DFT results

1. bismuth oxysulfide in Pnnm, O vacancy: HSE06 (remark: further charges may be stable) (0/+2) transition level above the valence band 1.50 eV, (0/+2) transition level below the conduction band 0.08 eV